Calculated properties

Compound	Symmetry	Case	Theory	Remark	⁹¹Zr quadrupole coupling constant CQ [MHz]
monoclinic ZrO2	P21/c	Cl on O's site next to a vacancy of O, charge +2, spin 1/2, on the O site with 3 Zr at a mean 2.09 Å and the O site with 3 Zr at a mean 2.09 Å, about C1 symmetry, nucleus: Zr with 6 O at 2.03 to 2.29 Å and 1 Cl at 2.55 Å, 6.07 Å from the atom with the most spin	DD-PBE0 on HSE06 geometries	not checked against measurements	-38.2